alpha-quartz SiO2 [P3221], Al on Si's site next to interstitial Na, charge +1, spin 1/2, about C1 symmetry, nucleus: Si with 4 O at 1.59 to 1.68 Å, 1.68 Å from the atom with the most spin by r2SCAN on HSE06 geometries (remark: HSE06, which gave the structure, may spread the hole too far) => net spin on the atom (in its Voronoi cell) -0.010 electrons
monoclinic HfO₂ [#14], S_O–Sn_Hf complex, charge +1, spin 1/2, on the O site with 3 Hf at a mean 2.08 Å, about C1 symmetry, nucleus: Sn with 5 O at 2.01 to 2.22 Å and 1 S at 2.33 Å, part of the defect, 2.33 Å from the atom with the most spin by PBEsol on HSE06 geometries (remark: this charge is never the stable one; the isotropic part lacks core polarization) => isotropic ¹¹⁹Sn hyperfine coupling a -14.4 MHz, axial ¹¹⁹Sn hyperfine coupling b (A∥ = a + 2b) -8.92 MHz